Relaxed structures from a DFT study of Re on Hf's site in HfZrO4 (P21)

They can include metastable forms and reference structures, such as a clean host or a free molecule. Learned potentials proposed many of the starting structures, and made any amorphous part.

A periodic cell (Hf31O128ReZr32, charge -3), relaxed in r2SCAN:
192
Lattice="10.1016 -10.1551 -0.0009 -10.1016 -10.1551 0.0009 -10.097 0 -10.5312" pbc="T T T"
Hf -13.954 -15.26 -10.355
Hf -8.943 -15.154 -10.364
Hf -13.97 -10.151 -10.368
Hf -8.913 -10.137 -10.358
Hf -3.846 -10.167 -10.344
Hf -13.982 -5.105 -10.348
Hf -8.897 -5.064 -10.34
O -7.977 -2.268 -9.976
O -2.88 -11.992 -9.854
O -7.905 -6.929 -9.857
O -7.891 -16.855 -9.83
O -12.94 -11.95 -9.815
O -7.889 -11.941 -9.83
O -12.941 -6.882 -9.83
O -2.834 -6.887 -9.838
Re -18.826 -10.45 -9.742
O -10.241 -18.976 -9.326
O -5.252 -13.973 -9.339
O -10.305 -13.901 -9.31
O -15.27 -8.9 -9.349
O -10.283 -8.872 -9.34
O -5.23 -8.897 -9.333
O -10.313 -3.837 -9.322
O -5.232 -3.841 -9.319
O -15.338 -11.469 -9.17
O -0.331 -11.492 -9.153
O -5.225 -16.515 -9.073
O -10.315 -16.419 -9.148
O -10.267 -11.393 -9.125
O -5.232 -11.43 -9.111
O -10.278 -6.352 -9.132
O -5.214 -6.371 -9.117
O -7.74 -19.162 -8.655
O -12.994 -14.527 -8.597
O -7.948 -14.466 -8.587
O -2.897 -14.539 -8.597
O -12.964 -9.46 -8.614
O -7.933 -9.456 -8.601
O -2.851 -9.449 -8.617
O -7.963 -4.526 -8.554
Zr -8.953 -17.634 -8.082
Zr -13.975 -12.681 -8.053
Zr -3.833 -12.686 -8.06
Zr -8.902 -7.595 -8.073
Zr -3.819 -7.636 -8.074
Zr -8.897 -2.515 -8.124
Zr -8.91 -12.651 -8.049
Zr -13.983 -7.64 -8.044
Zr -16.505 -10.267 -7.83
Zr -1.032 -10.124 -7.763
Zr -11.287 -15.175 -7.711
Zr -6.234 -15.209 -7.724
Zr -11.277 -10.137 -7.733
Zr -6.214 -10.138 -7.727
Zr -11.267 -5.056 -7.733
Zr -6.218 -5.092 -7.716
O -12.245 -11.996 -7.187
O -7.205 -11.958 -7.169
O -2.155 -11.987 -7.18
O -7.173 -6.956 -7.199
O -12.251 -6.91 -7.198
O -2.144 -6.881 -7.185
O -7.138 -1.991 -7.194
O -7.242 -16.973 -7.135
O -9.913 -13.922 -6.65
O -4.87 -13.95 -6.663
O -14.984 -8.878 -6.67
O -9.911 -8.873 -6.699
O -4.851 -8.884 -6.668
O 0.253 -8.816 -6.641
O -9.924 -3.791 -6.639
O -4.839 -3.819 -6.649
O -14.942 -11.434 -6.474
O -9.906 -11.401 -6.452
O -4.844 -11.408 -6.456
O -9.89 -6.335 -6.471
O -4.859 -16.491 -6.449
O -9.929 -16.435 -6.444
O 0.184 -11.394 -6.424
O -4.839 -6.352 -6.444
O -2.205 -14.489 -5.965
O 2.851 -9.469 -5.983
O -12.309 -9.408 -5.977
O -7.234 -9.414 -5.954
O -2.174 -9.383 -5.97
O -7.254 -14.451 -5.943
O -7.213 -4.389 -5.925
O -2.195 -4.323 -5.942
Hf -6.223 -17.793 -5.47
Hf -11.27 -7.607 -5.452
Hf -11.267 -12.674 -5.414
Hf -6.217 -12.664 -5.416
Hf -1.168 -12.681 -5.444
Hf -6.213 -7.614 -5.423
Hf -1.169 -7.601 -5.432
Hf -6.201 -2.554 -5.426
Hf -8.913 -15.206 -5.07
Hf -3.878 -15.228 -5.093
Hf -13.999 -10.142 -5.119
Hf -8.912 -10.146 -5.095
Hf -3.854 -10.133 -5.099
Hf 1.173 -10.136 -5.092
Hf -8.927 -5.061 -5.096
Hf -3.872 -5.079 -5.08
O -2.841 -17.024 -4.573
O 2.21 -11.964 -4.574
O -2.839 -11.931 -4.557
O -7.893 -6.869 -4.582
O -2.842 -6.869 -4.553
O 2.206 -6.875 -4.56
O -2.852 -1.795 -4.566
O -7.902 -11.947 -4.549
O -5.244 -13.951 -4.063
O -0.191 -13.941 -4.054
O -10.278 -8.879 -4.14
O -5.231 -8.868 -4.064
O -0.196 -8.866 -4.053
O 4.845 -8.887 -4.07
O -5.239 -3.813 -4.046
O -0.19 -3.785 -4.044
O -5.217 -16.508 -3.862
O -0.193 -16.482 -3.872
O -10.279 -11.409 -3.854
O -5.227 -11.403 -3.864
O 4.875 -11.42 -3.863
O -0.168 -11.408 -3.843
O -5.225 -6.34 -3.837
O -0.173 -6.331 -3.849
O -2.885 -19.591 -3.359
O -7.949 -14.533 -3.312
O -2.89 -14.505 -3.348
O 2.153 -14.534 -3.325
O -7.955 -9.449 -3.329
O -2.881 -9.437 -3.338
O 2.159 -9.449 -3.338
O -2.884 -4.365 -3.336
Zr -3.847 -17.769 -2.797
Zr -3.872 -12.659 -2.807
Zr 1.196 -12.674 -2.8
Zr -8.937 -7.597 -2.802
Zr -3.885 -7.613 -2.769
Zr 1.192 -7.596 -2.796
Zr -3.864 -2.53 -2.792
Zr -8.925 -12.639 -2.737
Zr -6.229 -15.243 -2.476
Zr -1.187 -15.203 -2.462
Zr -11.257 -10.136 -2.451
Zr -1.173 -10.13 -2.463
Zr 3.878 -10.138 -2.468
Zr -1.179 -5.066 -2.451
Zr -6.28 -10.146 -2.397
Zr -6.24 -5.093 -2.432
O -7.146 -12.047 -1.951
O -2.186 -16.999 -1.917
O -2.151 -11.97 -1.922
O 2.9 -11.971 -1.925
O 2.92 -6.956 -1.942
O -7.213 -6.943 -1.907
O -2.155 -6.911 -1.92
O -2.16 -1.843 -1.921
O -10.086 -8.735 -1.571
O -4.848 -13.972 -1.409
O 0.168 -13.915 -1.4
O -4.867 -8.89 -1.405
O 0.193 -8.87 -1.401
O 5.236 -8.885 -1.408
O -4.869 -3.814 -1.399
O 0.191 -3.807 -1.391
O -4.849 -16.507 -1.194
O 0.205 -16.435 -1.198
O -9.888 -11.391 -1.164
O -4.815 -11.423 -1.218
O 0.204 -11.397 -1.191
O 5.249 -11.42 -1.202
O -4.892 -6.365 -1.156
O 0.209 -6.334 -1.193
O -2.199 -14.464 -0.685
O 2.832 -14.439 -0.713
O -2.191 -9.407 -0.699
O 2.865 -9.426 -0.696
O 7.877 -9.405 -0.705
O 2.918 -4.465 -0.698
O -2.208 -4.365 -0.702
O -7.218 -9.497 -0.615
Hf -1.121 -17.793 -0.186
Hf -6.175 -12.744 -0.197
Hf -1.177 -12.662 -0.169
Hf 3.89 -12.684 -0.165
Hf -1.166 -7.599 -0.162
Hf 3.893 -7.621 -0.17
Hf -1.148 -2.523 -0.191
Hf -6.33 -7.704 -0.097

A periodic cell (Hf31O128ReZr32, charge -2, atomic moments summing to 1 μB), relaxed in r2SCAN:
192
Lattice="10.1016 -10.1551 -0.0009 -10.1016 -10.1551 0.0009 -10.097 0 -10.5312" pbc="T T T"
Hf -13.952 -15.262 -10.364
Hf -8.937 -15.179 -10.365
Hf -13.972 -10.152 -10.37
Hf -3.864 -10.161 -10.356
Hf -8.917 -10.138 -10.363
Hf -13.978 -5.088 -10.357
Hf -8.904 -5.053 -10.345
O -7.979 -2.229 -9.969
Re -18.828 -10.429 -9.915
O -7.904 -6.907 -9.853
O -7.889 -16.912 -9.832
O -2.868 -11.972 -9.847
O -12.939 -11.949 -9.823
O -7.893 -11.944 -9.834
O -12.945 -6.877 -9.832
O -2.834 -6.893 -9.837
O -5.249 -13.963 -9.339
O -10.301 -13.921 -9.319
O -15.301 -8.894 -9.344
O -10.289 -8.872 -9.341
O -5.236 -8.888 -9.334
O -0.134 -8.873 -9.31
O -10.32 -3.821 -9.322
O -5.226 -3.836 -9.33
O -15.339 -11.46 -9.165
O -10.311 -16.453 -9.146
O -5.227 -16.512 -9.098
O -0.279 -11.464 -9.145
O -10.271 -11.399 -9.13
O -5.234 -11.424 -9.119
O -5.22 -6.359 -9.123
O -10.28 -6.344 -9.134
O -7.831 -19.299 -8.581
O -12.991 -14.528 -8.603
O -7.946 -14.485 -8.596
O -2.899 -14.532 -8.6
O -12.977 -9.454 -8.617
O -2.876 -9.451 -8.605
O -7.937 -9.45 -8.607
O -7.964 -4.483 -8.565
Zr -8.947 -17.665 -8.077
Zr -13.969 -12.683 -8.06
Zr -8.913 -12.66 -8.055
Zr -3.849 -12.682 -8.067
Zr -13.974 -7.622 -8.054
Zr -8.907 -7.592 -8.074
Zr -3.843 -7.613 -8.073
Zr -8.901 -2.514 -8.108
Zr -16.417 -10.203 -7.806
Zr -11.285 -15.193 -7.72
Zr -6.233 -15.215 -7.729
Zr -11.282 -10.138 -7.736
Zr -6.221 -10.134 -7.73
Zr -1.134 -10.113 -7.736
Zr -11.271 -5.051 -7.736
Zr -6.226 -5.08 -7.727
O -7.227 -17.002 -7.156
O -12.248 -11.992 -7.19
O -7.206 -11.965 -7.178
O -2.156 -11.971 -7.188
O -12.252 -6.903 -7.199
O -7.182 -6.935 -7.198
O -2.15 -6.891 -7.185
O -7.16 -1.895 -7.204
O -9.915 -13.932 -6.656
O -4.871 -13.95 -6.67
O -14.986 -8.884 -6.687
O -9.915 -8.871 -6.7
O -4.858 -8.877 -6.668
O 0.202 -8.835 -6.658
O -9.922 -3.782 -6.653
O -4.853 -3.809 -6.662
O -4.851 -16.493 -6.458
O -14.939 -11.422 -6.473
O -9.905 -11.403 -6.459
O -4.849 -11.409 -6.462
O 0.193 -11.38 -6.461
O -9.895 -6.329 -6.473
O -4.844 -6.344 -6.455
O -9.922 -16.451 -6.447
O -7.25 -14.462 -5.953
O -2.204 -14.477 -5.969
O -12.309 -9.403 -5.98
O -7.24 -9.409 -5.96
O -2.195 -9.391 -5.968
O 2.852 -9.437 -5.97
O -2.195 -4.322 -5.953
O -7.229 -4.351 -5.947
Hf -6.226 -17.78 -5.46
Hf -11.27 -7.603 -5.451
Hf -11.266 -12.673 -5.421
Hf -6.219 -12.671 -5.422
Hf -1.162 -12.676 -5.448
Hf -6.219 -7.609 -5.427
Hf -1.171 -7.596 -5.428
Hf -6.208 -2.536 -5.439
Hf -8.917 -15.206 -5.076
Hf -3.872 -15.225 -5.098
Hf -13.985 -10.141 -5.109
Hf -8.917 -10.144 -5.099
Hf -3.877 -10.138 -5.093
Hf 1.177 -10.133 -5.101
Hf -8.928 -5.057 -5.101
Hf -3.874 -5.07 -5.088
O -2.84 -17.021 -4.572
O -7.9 -11.945 -4.555
O -2.84 -11.933 -4.566
O 2.207 -11.95 -4.578
O -7.895 -6.859 -4.584
O -2.849 -6.867 -4.557
O 2.206 -6.867 -4.563
O -2.845 -1.79 -4.563
O -5.24 -13.95 -4.07
O -0.192 -13.939 -4.062
O -10.28 -8.875 -4.135
O -5.244 -8.869 -4.06
O -0.195 -8.865 -4.061
O 4.854 -8.88 -4.076
O -5.24 -3.8 -4.058
O -0.19 -3.783 -4.049
O -5.217 -16.505 -3.868
O -0.189 -16.48 -3.873
O -10.275 -11.406 -3.85
O -5.231 -11.4 -3.862
O -0.174 -11.405 -3.86
O 4.878 -11.417 -3.865
O -5.227 -6.334 -3.85
O -0.18 -6.326 -3.854
O -2.88 -19.592 -3.352
O -7.947 -14.521 -3.321
O -2.887 -14.509 -3.35
O 2.156 -14.525 -3.335
O -7.956 -9.448 -3.331
O -2.89 -9.435 -3.341
O 2.155 -9.444 -3.339
O -2.888 -4.362 -3.341
Zr -3.846 -17.764 -2.799
Zr -3.866 -12.665 -2.811
Zr 1.19 -12.671 -2.806
Zr -8.936 -7.595 -2.804
Zr -3.882 -7.605 -2.779
Zr 1.186 -7.592 -2.798
Zr -3.856 -2.525 -2.792
Zr -8.917 -12.64 -2.749
Zr -6.23 -15.238 -2.482
Zr -1.185 -15.209 -2.46
Zr -11.255 -10.129 -2.454
Zr -1.18 -10.129 -2.469
Zr 3.874 -10.137 -2.477
Zr -6.238 -5.081 -2.45
Zr -1.18 -5.054 -2.452
Zr -6.275 -10.145 -2.412
O -2.178 -17.012 -1.908
O -7.149 -12.034 -1.948
O -2.148 -11.973 -1.928
O 2.899 -11.975 -1.928
O -7.209 -6.933 -1.919
O -2.158 -6.903 -1.923
O 2.915 -6.944 -1.943
O -2.138 -1.837 -1.919
O -10.081 -8.738 -1.566
O -4.846 -13.971 -1.415
O 0.175 -13.923 -1.406
O -4.877 -8.886 -1.403
O 0.185 -8.867 -1.405
O 5.235 -8.886 -1.411
O -4.87 -3.808 -1.406
O 0.19 -3.79 -1.392
O -4.85 -16.507 -1.201
O 0.205 -16.446 -1.197
O -4.817 -11.422 -1.217
O 0.202 -11.398 -1.201
O 5.25 -11.419 -1.202
O -4.88 -6.357 -1.173
O 0.206 -6.325 -1.195
O -9.853 -11.37 -1.146
O -2.198 -14.466 -0.691
O 2.838 -14.458 -0.71
O -2.199 -9.404 -0.704
O 2.86 -9.421 -0.701
O 7.88 -9.412 -0.694
O 2.909 -4.445 -0.704
O -2.206 -4.344 -0.7
O -7.239 -9.479 -0.618
Hf -1.124 -17.807 -0.182
Hf -6.173 -12.746 -0.202
Hf -1.172 -12.668 -0.173
Hf 3.884 -12.686 -0.171
Hf -1.168 -7.597 -0.169
Hf 3.887 -7.616 -0.174
Hf -1.144 -2.505 -0.18
Hf -6.294 -7.667 -0.132

A periodic cell (Hf31O128ReZr32, atomic moments summing to 2.9 μB), relaxed in r2SCAN:
192
Lattice="10.1016 -10.1551 -0.0009 -10.1016 -10.1551 0.0009 -10.097 0 -10.5312" pbc="T T T"
Hf -13.956 -15.253 -10.368
Hf -8.929 -15.216 -10.362
Hf -13.981 -10.149 -10.364
Hf -8.925 -10.147 -10.366
Hf -3.876 -10.149 -10.368
Hf -13.979 -5.077 -10.37
Hf -8.923 -5.068 -10.363
Re -18.951 -10.325 -10.165
O -7.896 -17.007 -9.822
O -12.946 -11.944 -9.831
O -7.895 -11.949 -9.834
O -2.832 -11.942 -9.824
O -12.95 -6.872 -9.835
O -7.901 -6.874 -9.843
O -2.843 -6.883 -9.839
O -7.879 -1.895 -9.85
O -10.244 -19.048 -9.396
O -10.297 -13.952 -9.332
O -5.243 -13.958 -9.339
O -15.354 -8.884 -9.324
O -10.298 -8.876 -9.348
O -5.241 -8.882 -9.336
O -10.294 -3.798 -9.325
O -5.227 -3.818 -9.338
O -10.288 -16.501 -9.13
O -5.233 -16.5 -9.133
O -15.331 -11.43 -9.133
O -10.278 -11.416 -9.132
O -5.227 -11.425 -9.126
O -0.148 -11.434 -9.103
O -10.282 -6.338 -9.137
O -5.229 -6.348 -9.13
O -7.93 -19.632 -8.581
O -12.989 -14.53 -8.609
O -7.943 -14.514 -8.606
O -2.896 -14.526 -8.614
O -12.999 -9.444 -8.616
O -7.939 -9.444 -8.617
O -2.88 -9.438 -8.614
O -7.942 -4.389 -8.6
Zr -8.927 -17.755 -8.084
Zr -13.956 -12.693 -8.067
Zr -8.916 -12.678 -8.065
Zr -3.865 -12.686 -8.066
Zr -13.97 -7.6 -8.071
Zr -8.915 -7.603 -8.073
Zr -3.86 -7.603 -8.073
Zr -8.902 -2.574 -8.009
Zr -11.279 -15.222 -7.733
Zr -6.237 -15.224 -7.74
Zr -16.29 -10.151 -7.714
Zr -11.287 -10.144 -7.743
Zr -6.231 -10.142 -7.737
Zr -1.192 -10.14 -7.727
Zr -11.29 -5.069 -7.742
Zr -6.221 -5.077 -7.732
O -7.21 -17.072 -7.198
O -12.255 -11.99 -7.19
O -7.208 -11.98 -7.188
O -2.145 -11.982 -7.195
O -12.26 -6.904 -7.202
O -7.201 -6.91 -7.198
O -2.155 -6.906 -7.188
O -7.194 -1.833 -7.194
O -9.917 -13.957 -6.668
O -4.871 -13.958 -6.677
O -14.957 -8.877 -6.661
O -9.922 -8.882 -6.703
O -4.864 -8.881 -6.674
O 0.174 -8.88 -6.692
O -9.925 -3.813 -6.66
O -4.865 -3.804 -6.669
O -9.9 -16.497 -6.47
O -4.858 -16.494 -6.471
O -14.947 -11.418 -6.464
O -9.908 -11.419 -6.466
O -4.85 -11.418 -6.466
O 0.2 -11.424 -6.455
O -9.904 -6.34 -6.474
O -4.852 -6.339 -6.464
O -7.25 -14.492 -5.967
O -2.204 -14.483 -5.975
O -12.305 -9.412 -5.981
O -7.248 -9.407 -5.972
O -2.202 -9.413 -5.967
O 2.855 -9.412 -5.974
O -7.258 -4.324 -5.973
O -2.197 -4.334 -5.965
Hf -6.226 -17.763 -5.439
Hf -11.269 -12.69 -5.432
Hf -6.222 -12.689 -5.438
Hf -1.177 -12.688 -5.429
Hf -11.275 -7.611 -5.448
Hf -6.222 -7.613 -5.438
Hf -1.176 -7.608 -5.438
Hf -6.215 -2.539 -5.43
Hf -8.929 -15.223 -5.097
Hf -3.877 -15.227 -5.101
Hf -8.924 -10.152 -5.113
Hf -13.971 -10.144 -5.09
Hf -3.89 -10.142 -5.093
Hf 1.178 -10.148 -5.101
Hf -8.926 -5.08 -5.092
Hf -3.872 -5.078 -5.094
O -2.853 -17.026 -4.578
O -7.895 -11.953 -4.565
O -2.85 -11.94 -4.57
O 2.209 -11.945 -4.571
O -7.894 -6.864 -4.582
O -2.852 -6.879 -4.563
O 2.201 -6.869 -4.57
O -2.838 -1.788 -4.56
O -5.246 -13.954 -4.072
O -0.191 -13.95 -4.068
O -10.286 -8.885 -4.138
O -5.254 -8.876 -4.064
O -0.194 -8.876 -4.078
O 4.848 -8.878 -4.073
O -5.242 -3.804 -4.067
O -0.193 -3.796 -4.063
O -5.232 -16.494 -3.868
O -0.192 -16.492 -3.87
O -10.271 -11.418 -3.852
O -5.237 -11.411 -3.861
O -0.178 -11.414 -3.863
O 4.878 -11.42 -3.863
O -5.229 -6.341 -3.858
O -0.185 -6.337 -3.866
O -2.894 -19.582 -3.355
O -2.889 -14.51 -3.357
O -7.949 -14.521 -3.341
O 2.159 -14.523 -3.344
O -7.956 -9.45 -3.344
O -2.901 -9.443 -3.342
O 2.155 -9.446 -3.349
O -2.891 -4.366 -3.344
Zr -3.868 -17.753 -2.8
Zr -8.908 -12.668 -2.791
Zr -3.864 -12.677 -2.809
Zr 1.186 -12.677 -2.8
Zr -8.935 -7.604 -2.808
Zr -3.879 -7.613 -2.791
Zr 1.181 -7.602 -2.805
Zr -3.857 -2.528 -2.796
Zr -6.239 -15.226 -2.475
Zr -1.184 -15.21 -2.466
Zr -6.274 -10.157 -2.454
Zr -11.285 -10.13 -2.486
Zr -1.186 -10.139 -2.473
Zr 3.868 -10.143 -2.475
Zr -6.239 -5.076 -2.462
Zr -1.18 -5.054 -2.467
O -2.189 -17.012 -1.92
O -7.183 -12.014 -1.927
O -2.154 -11.978 -1.928
O 2.897 -11.983 -1.926
O -7.215 -6.918 -1.921
O -2.164 -6.897 -1.927
O 2.891 -6.913 -1.933
O -2.133 -1.843 -1.921
O -10.078 -8.764 -1.568
O -4.859 -13.967 -1.415
O 0.181 -13.937 -1.404
O -4.92 -8.892 -1.398
O 0.172 -8.87 -1.414
O 5.223 -8.88 -1.414
O -4.868 -3.809 -1.408
O 0.185 -3.775 -1.399
O -4.867 -16.498 -1.202
O 0.197 -16.46 -1.199
O -4.839 -11.424 -1.205
O 0.195 -11.405 -1.204
O 5.254 -11.422 -1.202
O -4.865 -6.353 -1.194
O 0.194 -6.325 -1.206
O -9.878 -11.345 -1.144
O -2.201 -14.471 -0.702
O 2.846 -14.485 -0.702
O -7.329 -9.448 -0.657
O -2.219 -9.399 -0.711
O 2.845 -9.412 -0.708
O 7.868 -9.407 -0.712
O 2.861 -4.355 -0.701
O -2.199 -4.329 -0.699
Hf -1.158 -17.785 -0.207
Hf -6.169 -12.722 -0.193
Hf -1.171 -12.68 -0.173
Hf 3.877 -12.69 -0.174
Hf -6.257 -7.626 -0.164
Hf -1.176 -7.604 -0.179
Hf 3.874 -7.615 -0.176
Hf -1.168 -2.521 -0.173

A periodic cell (Hf31O128ReZr32, charge +2, atomic moments summing to 1 μB), relaxed in r2SCAN:
192
Lattice="10.1016 -10.1551 -0.0009 -10.1016 -10.1551 0.0009 -10.097 0 -10.5312" pbc="T T T"
Hf -13.981 -15.229 -10.357
Hf -8.927 -15.242 -10.359
Hf -13.995 -10.156 -10.354
Hf -8.933 -10.155 -10.354
Hf -3.881 -10.143 -10.36
Hf -13.966 -5.061 -10.354
Hf -8.932 -5.066 -10.355
Re -19.033 -10.152 -10.314
O -7.944 -1.666 -9.885
O -7.899 -17.055 -9.811
O -7.901 -11.956 -9.827
O -12.958 -11.946 -9.832
O -2.838 -11.938 -9.815
O -12.958 -6.876 -9.821
O -7.898 -6.852 -9.82
O -2.851 -6.87 -9.827
O -0.119 -8.929 -9.389
O -10.3 -13.979 -9.329
O -5.244 -13.955 -9.326
O -15.424 -8.894 -9.324
O -10.314 -8.881 -9.327
O -5.243 -8.878 -9.329
O -10.295 -3.776 -9.315
O -5.247 -3.802 -9.335
O -10.297 -16.541 -9.117
O -5.235 -16.497 -9.134
O -15.35 -11.432 -9.133
O -10.288 -11.427 -9.115
O -5.225 -11.415 -9.128
O -0.147 -11.371 -9.136
O -10.285 -6.329 -9.123
O -5.234 -6.339 -9.124
O -8.05 -19.715 -8.654
O -12.999 -14.524 -8.605
O -7.952 -14.543 -8.605
O -2.89 -14.52 -8.606
O -13.029 -9.453 -8.601
O -7.95 -9.441 -8.606
O -2.868 -9.42 -8.62
O -7.926 -4.306 -8.629
Zr -13.964 -12.691 -8.064
Zr -8.921 -12.691 -8.061
Zr -3.878 -12.686 -8.058
Zr -8.928 -7.608 -8.059
Zr -3.879 -7.597 -8.056
Zr -8.925 -17.742 -8.037
Zr -13.962 -7.606 -8.049
Zr -8.936 -2.531 -8.021
Zr -11.294 -15.224 -7.727
Zr -6.236 -15.216 -7.729
Zr -16.308 -10.168 -7.707
Zr -1.219 -10.16 -7.695
Zr -11.293 -10.146 -7.724
Zr -6.244 -10.147 -7.733
Zr -11.292 -5.072 -7.721
Zr -6.237 -5.066 -7.731
O -7.204 -17.081 -7.199
O -12.265 -11.987 -7.179
O -7.209 -11.993 -7.19
O -2.149 -11.988 -7.187
O -12.265 -6.909 -7.177
O -7.223 -6.898 -7.18
O -2.165 -6.907 -7.177
O -7.211 -1.836 -7.207
O -9.925 -13.964 -6.668
O -4.868 -13.965 -6.667
O -14.97 -8.886 -6.661
O -9.925 -8.884 -6.653
O -4.872 -8.886 -6.672
O 0.156 -8.883 -6.69
O -9.921 -3.805 -6.662
O -4.874 -3.803 -6.668
O -9.903 -16.502 -6.467
O -4.865 -16.503 -6.464
O -14.971 -11.414 -6.468
O -4.854 -11.424 -6.465
O 0.191 -11.424 -6.452
O -9.911 -6.342 -6.456
O -4.86 -6.338 -6.459
O -9.914 -11.42 -6.444
O -7.255 -14.5 -5.969
O -2.202 -14.492 -5.958
O -12.304 -9.413 -5.957
O -7.258 -9.414 -5.958
O -2.208 -9.415 -5.952
O 2.821 -9.408 -6.014
O -7.261 -4.33 -5.967
O -2.204 -4.34 -5.962
Hf -6.226 -17.775 -5.43
Hf -11.276 -12.7 -5.426
Hf -6.223 -12.704 -5.446
Hf -1.176 -12.698 -5.416
Hf -11.274 -7.617 -5.422
Hf -6.224 -7.613 -5.439
Hf -1.183 -7.608 -5.426
Hf -6.226 -2.547 -5.425
Hf -8.934 -15.235 -5.098
Hf -3.879 -15.239 -5.093
Hf -13.975 -10.157 -5.086
Hf -8.932 -10.156 -5.085
Hf -3.883 -10.153 -5.096
Hf 1.167 -10.155 -5.086
Hf -8.928 -5.081 -5.085
Hf -3.878 -5.08 -5.088
O -2.852 -17.035 -4.558
O -2.852 -11.954 -4.563
O -7.885 -11.946 -4.563
O 2.202 -11.949 -4.568
O -2.86 -6.883 -4.55
O 2.196 -6.882 -4.572
O -2.842 -1.792 -4.554
O -7.894 -6.876 -4.546
O -5.246 -13.963 -4.064
O -0.194 -13.961 -4.059
O -5.25 -8.888 -4.074
O -0.204 -8.883 -4.069
O 4.853 -8.887 -4.068
O -5.244 -3.804 -4.06
O -0.19 -3.806 -4.068
O -10.296 -8.879 -4.029
O -5.239 -16.502 -3.862
O -0.18 -16.499 -3.856
O -5.226 -11.43 -3.869
O -0.183 -11.422 -3.854
O 4.874 -11.425 -3.858
O -0.186 -6.345 -3.862
O -10.258 -11.425 -3.813
O -5.234 -6.351 -3.846
O -7.94 -14.533 -3.351
O 2.161 -9.446 -3.353
O -2.893 -19.606 -3.333
O -2.896 -14.532 -3.338
O 2.158 -14.526 -3.336
O -2.916 -9.458 -3.326
O -7.934 -9.442 -3.323
O -2.89 -4.363 -3.338
Zr -3.877 -17.762 -2.797
Zr -8.886 -12.716 -2.807
Zr -3.851 -12.698 -2.796
Zr 1.182 -12.683 -2.788
Zr -8.903 -7.597 -2.795
Zr -3.874 -7.622 -2.788
Zr 1.18 -7.61 -2.795
Zr -3.859 -2.527 -2.792
Zr -6.231 -15.23 -2.464
Zr -1.181 -15.225 -2.465
Zr -6.224 -10.191 -2.53
Zr 3.863 -10.15 -2.46
Zr -11.294 -10.138 -2.456
Zr -1.19 -10.15 -2.461
Zr -6.234 -5.063 -2.465
Zr -1.181 -5.063 -2.469
O -2.148 -17.083 -1.921
O -7.186 -12.006 -1.937
O -2.156 -11.993 -1.916
O 2.895 -11.991 -1.919
O -7.207 -6.925 -1.888
O -2.169 -6.898 -1.918
O 2.885 -6.902 -1.918
O -2.114 -1.825 -1.917
O -4.88 -13.952 -1.394
O 0.184 -13.968 -1.396
O -4.993 -8.887 -1.387
O 0.163 -8.879 -1.4
O 5.229 -8.882 -1.401
O -4.869 -3.803 -1.399
O 0.172 -3.771 -1.4
O -9.847 -8.923 -1.327
O -4.858 -16.495 -1.198
O 0.189 -16.514 -1.197
O -4.859 -11.421 -1.202
O 0.187 -11.421 -1.19
O 5.259 -11.421 -1.197
O -4.843 -6.333 -1.191
O 0.189 -6.327 -1.197
O -9.849 -11.355 -1.094
O -2.206 -14.497 -0.701
O 2.852 -14.506 -0.688
O -7.456 -9.514 -0.67
O -2.246 -9.393 -0.708
O 2.837 -9.41 -0.699
O 7.908 -9.405 -0.7
O -2.198 -4.32 -0.692
O 2.83 -4.309 -0.707
Hf -1.2 -17.763 -0.178
Hf -6.208 -12.697 -0.183
Hf -1.177 -12.698 -0.161
Hf 3.874 -12.688 -0.167
Hf -1.181 -7.607 -0.168
Hf 3.866 -7.614 -0.166
Hf -1.188 -2.537 -0.152
Hf -6.192 -7.54 -0.139
